Compound	Space group	System	Theory	Result
YNbPt2 intermetallic	Amm2, #38	-	PBEsol	density of electronic states g(E) within roughly 0.2 eV on either side of the Fermi level 0.692 states/eV per atom; average Fermi velocity 3.076 10⁵ m/s
NiCoGeSi	Pmc21, #26	-	LDA	density of electronic states g(E) within roughly 0.2 eV on either side of the Fermi level 0.350 states/eV per atom
rubidium lithium copper bromide RbLiCuBr4	I-4m2, #119	-	PBEsol	density of electronic states g(E) within roughly 0.2 eV on either side of the Fermi level 0.399 states/eV per atom
tin germanide SnGe	P63mc, #186	-	MS2	density of electronic states g(E) within roughly 0.2 eV on either side of the Fermi level 0.024 states/eV per atom
Sn3Ge6Si	R3m, #160	+1% biaxial strain in the (0001) plane, other dimensions held	TPSS	density of electronic states g(E) within roughly 0.2 eV on either side of the Fermi level 0.044 states/eV per atom
Mo2ReS6	P3m1	at 1.5 GPa	r2SCAN+rVV10	density of electronic states g(E) within roughly 0.2 eV on either side of the Fermi level 0.271 states/eV per atom; spin polarisation near the Fermi level 60.40 %
Ti4MoN5	P-6m2	on the lattice of W4MoN5	PBEsol	density of electronic states g(E) within roughly 0.2 eV on either side of the Fermi level 0.793 states/eV per atom
3R-NbS2	R3m, #160	+1.5% shear strain between [0001] and [11-20]	LDA	density of electronic states g(E) within roughly 0.2 eV on either side of the Fermi level 0.842 states/eV per atom; average Fermi velocity 2.641 10⁵ m/s; strain energy 0.145 meV/atom; τ 0.176 GPa